Calculations on ThCr2Si2-type BaRu$_{2}$As$_{2}$ with PBEsol yield a density of states within about 0.4 eV of the Fermi level of 0.407 states/eV per atom.
Calculations on a neutral Ta vacancy (site 2 of 2) in TaC [P63mc] (32-atom cell) with PBE yield a density of states within about 0.4 eV of the Fermi level of 0.383 states/eV per atom.
Calculations on monoclinic tantalum niobium carbide (Ta$_{2}$NbC$_{3}$) [C2/m, monoclinic] with r²SCAN+rVV10 yield a density of states within about 0.4 eV of the Fermi level of 0.302 states/eV per atom.
Calculations on N substituting for B (N$_{B}$) in rhombohedral Sc$_{3}$BIn [R-3m, rhombohedral] (substitution level 1/7) with PBEsol (remark: doubtful) yield a density of states within about 0.4 eV of the Fermi level of 0.713 states/eV per atom.
Calculations on B substituting for C (B$_{C}$) in Hf$_{2}$CSn MAX phase (substitution level 1/8) with PBEsol yield a density of states within about 0.4 eV of the Fermi level of 0.343 states/eV per atom.
With SCAN, we obtain for C substituting for N (C$_{N}$) (next to 6 Hf) in rhombohedral hafnium zirconium titanium nitride (Hf$_{2}$ZrTi$_{2}$N$_{5}$) [R-3m, rhombohedral] (5% C doping) a density of states within about 0.4 eV of the Fermi level of 0.338 states/eV per atom.
Calculations on Ge substituting for Al (Ge$_{Al}$) (next to 3 Ni) in trigonal Ni-Cu-Al compound NiCuAl$_{4}$ [P3m1, trigonal] (substitution level 1/16) with PBEsol yield a density of states within about 0.4 eV of the Fermi level of 0.381 states/eV per atom.
With PBEsol, we obtain for Hf substituting for Zr in ZrTiN2 [R-3m] (1 in 7) a density of states within about 0.4 eV of the Fermi level of 0.392 states/eV per atom.
Calculations on Fe substituting for Mo in HfMoSi2C4 [P3m1] (1 in 4) with PBEsol (remark: doubtful: the average over energy may be far from the value at the Fermi level itself, and can even change the other way) yield a density of states within about 0.4 eV of the Fermi level of 0.287 states/eV per atom.
With r2SCAN, we obtain for the neutral Hf vacancy (V$_{Hf}$) in monoclinic hafnium zirconium nitride (Hf$_{2}$Zr$_{3}$N$_{5}$) [C2/m, monoclinic] (simulation box of 30 atoms) a density of states within about 0.4 eV of the Fermi level of 0.236 states/eV per atom.
Calculations on orthorhombic CSi$_{7}$ [Amm2, orthorhombic] with GFN1-xTB (tight binding) yield a density of states within about 0.4 eV of the Fermi level of 0.173 states/eV per atom.
Calculations on hexagonal hafnium molybdenum nitride (HfMoN$_{2}$) [P-6m2, hexagonal] with r2SCAN yield a density of states within about 0.4 eV of the Fermi level of 0.406 states/eV per atom.